ThU8O18 (P-1); r²SCAN+U; mean atoms-in-molecules (AIM) charge on Th 2.77 e; mean atoms-in-molecules (AIM) charge on U 2.63 e; mean atoms-in-molecules (AIM) charge on O -1.32 e
Ga1 In2 La5 (Pbam); r2SCAN meta-GGA; mean atoms-in-molecules (AIM) charge on La 0.99 e; mean atoms-in-molecules (AIM) charge on In -1.62 e; mean atoms-in-molecules (AIM) charge on Ga -1.72 e
Ba3 I2 P1 (C2/m); r²SCAN+rVV10; mean atoms-in-molecules (AIM) charge on Ba 1.27 e; mean atoms-in-molecules (AIM) charge on P -2.00 e; mean atoms-in-molecules (AIM) charge on I -0.91 e
Hf1 Mn2 Se6 Tl3 (C2/m); r²SCAN+rVV10; mean atoms-in-molecules (AIM) charge on Tl 0.55 e; mean atoms-in-molecules (AIM) charge on Mn 1.20 e; mean atoms-in-molecules (AIM) charge on Hf 2.10 e; mean atoms-in-molecules (AIM) charge on Se -1.02 e
S3 Sc4 Si1 (I4/mmm); r2SCAN meta-GGA; mean atoms-in-molecules (AIM) charge on Sc 1.63 e; mean atoms-in-molecules (AIM) charge on Si -1.91 e; mean atoms-in-molecules (AIM) charge on S -1.54 e
Co5 Ge1 Mn6 (Cmmm); r2SCAN meta-GGA; mean atoms-in-molecules (AIM) charge on Mn 0.46 e; mean atoms-in-molecules (AIM) charge on Co -0.42 e; mean atoms-in-molecules (AIM) charge on Ge -0.63 e
tetragonal silver(II) oxide; r2SCAN meta-GGA; mean atoms-in-molecules (AIM) charge on Ag 0.91 e; mean atoms-in-molecules (AIM) charge on O -0.91 e
Mo3 Ti1 V8 (P3m1); r2SCAN meta-GGA; mean atoms-in-molecules (AIM) charge on Ti 1.27 e; mean atoms-in-molecules (AIM) charge on V 0.01 e; mean atoms-in-molecules (AIM) charge on Mo -0.46 e
Ag2ZnF5 (Cc); r2SCAN meta-GGA; mean atoms-in-molecules (AIM) charge on Ag 1.05 e; mean atoms-in-molecules (AIM) charge on Zn 1.52 e; mean atoms-in-molecules (AIM) charge on F -0.72 e
Ag7 Pt3 (C2/m); r2SCAN meta-GGA; mean atoms-in-molecules (AIM) charge on Pt -0.40 e; mean atoms-in-molecules (AIM) charge on Ag 0.17 e
B2 C1 Ir2 La1 (I4/mmm); r2SCAN meta-GGA; mean atoms-in-molecules (AIM) charge on La 1.74 e; mean atoms-in-molecules (AIM) charge on Ir -0.59 e; mean atoms-in-molecules (AIM) charge on B 0.85 e; mean atoms-in-molecules (AIM) charge on C -2.25 e
Co1 Mg2 Sc1 (P4mm); r2SCAN meta-GGA; mean atoms-in-molecules (AIM) charge on Sc 1.28 e; mean atoms-in-molecules (AIM) charge on Mg 0.55 e; mean atoms-in-molecules (AIM) charge on Co -2.38 e
Sc3PtGa2AlGe2 (Amm2); r2SCAN meta-GGA; mean atoms-in-molecules (AIM) charge on Sc 1.51 e; mean atoms-in-molecules (AIM) charge on Pt -2.53 e; mean atoms-in-molecules (AIM) charge on Ga -0.02 e; mean atoms-in-molecules (AIM) charge on Al 1.70 e; mean atoms-in-molecules (AIM) charge on Ge -1.83 e
Ba2 F8 La1 Na1 (I4̄m2); r2SCAN meta-GGA; mean atoms-in-molecules (AIM) charge on Na 0.93 e; mean atoms-in-molecules (AIM) charge on Ba 1.71 e; mean atoms-in-molecules (AIM) charge on La 2.36 e; mean atoms-in-molecules (AIM) charge on F -0.84 e
La2 Pt1 Rh1 Si4 (Amm2); r2SCAN meta-GGA; mean atoms-in-molecules (AIM) charge on La 1.48 e; mean atoms-in-molecules (AIM) charge on Rh -0.79 e; mean atoms-in-molecules (AIM) charge on Pt -1.39 e; mean atoms-in-molecules (AIM) charge on Si -0.20 e
Bi2 Cs1 K1 Pt1 (Pmma); r²SCAN+rVV10; mean atoms-in-molecules (AIM) charge on Cs 0.71 e; mean atoms-in-molecules (AIM) charge on K 0.74 e; mean atoms-in-molecules (AIM) charge on Pt -0.86 e; mean atoms-in-molecules (AIM) charge on Bi -0.30 e
Na6 O6 U1 (R3̄); r2SCAN meta-GGA; mean atoms-in-molecules (AIM) charge on Na 0.86 e; mean atoms-in-molecules (AIM) charge on U 2.88 e; mean atoms-in-molecules (AIM) charge on O -1.34 e
Cu2 Sn4 Y3 (C2/m); r2SCAN meta-GGA; mean atoms-in-molecules (AIM) charge on Y 1.58 e; mean atoms-in-molecules (AIM) charge on Cu -0.43 e; mean atoms-in-molecules (AIM) charge on Sn -0.97 e
Hf1 Ni10 Y1 (Pmmm); r2SCAN meta-GGA; mean atoms-in-molecules (AIM) charge on Y 1.73 e; mean atoms-in-molecules (AIM) charge on Hf 1.81 e; mean atoms-in-molecules (AIM) charge on Ni -0.35 e
Cd1 Cs1 Np1 Se3 (Cmcm); r²SCAN+rVV10; mean atoms-in-molecules (AIM) charge on Cs 0.81 e; mean atoms-in-molecules (AIM) charge on Cd 0.65 e; mean atoms-in-molecules (AIM) charge on Np 1.79 e; mean atoms-in-molecules (AIM) charge on Se -1.08 e
CaBi2B4O10 (P-1); r2SCAN meta-GGA; mean atoms-in-molecules (AIM) charge on Ca 1.67 e; mean atoms-in-molecules (AIM) charge on Bi 2.01 e; mean atoms-in-molecules (AIM) charge on B 2.42 e; mean atoms-in-molecules (AIM) charge on O -1.54 e
N1 S1 Sc4 Se2 (P2/m); r2SCAN meta-GGA; mean atoms-in-molecules (AIM) charge on Sc 1.63 e; mean atoms-in-molecules (AIM) charge on N -2.08 e; mean atoms-in-molecules (AIM) charge on Se -1.41 e; mean atoms-in-molecules (AIM) charge on S -1.65 e
HfCuAu (I4mm); r2SCAN meta-GGA; mean atoms-in-molecules (AIM) charge on Hf 1.64 e; mean atoms-in-molecules (AIM) charge on Cu -0.41 e; mean atoms-in-molecules (AIM) charge on Au -1.23 e
Na8 P4 V1 (Fd3̄m); r2SCAN meta-GGA; mean atoms-in-molecules (AIM) charge on Na 0.80 e; mean atoms-in-molecules (AIM) charge on V 1.18 e; mean atoms-in-molecules (AIM) charge on P -1.89 e
Sc3Rh4Ge (P4/mmm); r2SCAN meta-GGA; mean atoms-in-molecules (AIM) charge on Sc 1.57 e; mean atoms-in-molecules (AIM) charge on Rh -1.18 e; mean atoms-in-molecules (AIM) charge on Ge 0.01 e
Hf5 Sb6 Zr5 (Amm2); r2SCAN meta-GGA; mean atoms-in-molecules (AIM) charge on Hf 0.97 e; mean atoms-in-molecules (AIM) charge on Zr 1.11 e; mean atoms-in-molecules (AIM) charge on Sb -1.73 e
Ga1 Mn1 V2 (Immm); r2SCAN meta-GGA; mean atoms-in-molecules (AIM) charge on V 0.48 e; mean atoms-in-molecules (AIM) charge on Mn -0.25 e; mean atoms-in-molecules (AIM) charge on Ga -0.72 e
Bi2 Pd6 Te1 (Immm); r2SCAN meta-GGA; mean atoms-in-molecules (AIM) charge on Pd -0.21 e; mean atoms-in-molecules (AIM) charge on Bi 0.51 e; mean atoms-in-molecules (AIM) charge on Te 0.26 e
Ag1 Cl8 K4 Na3 (R3̄m); r²SCAN+rVV10; mean atoms-in-molecules (AIM) charge on K 0.84 e; mean atoms-in-molecules (AIM) charge on Na 0.88 e; mean atoms-in-molecules (AIM) charge on Ag 0.61 e; mean atoms-in-molecules (AIM) charge on Cl -0.83 e
Ag1 Ca1 Rh1 Y1 (P4mm); r2SCAN meta-GGA; mean atoms-in-molecules (AIM) charge on Ca 1.31 e; mean atoms-in-molecules (AIM) charge on Y 1.58 e; mean atoms-in-molecules (AIM) charge on Rh -1.73 e; mean atoms-in-molecules (AIM) charge on Ag -1.17 e
Se3 Ti2 (C2/m); r2SCAN meta-GGA; mean atoms-in-molecules (AIM) charge on Ti 1.60 e; mean atoms-in-molecules (AIM) charge on Se -1.07 e
Cd1 Ga4 S8 Zn1 (P4̄); r2SCAN meta-GGA; mean atoms-in-molecules (AIM) charge on Cd 0.93 e; mean atoms-in-molecules (AIM) charge on Zn 0.98 e; mean atoms-in-molecules (AIM) charge on Ga 1.32 e; mean atoms-in-molecules (AIM) charge on S -0.90 e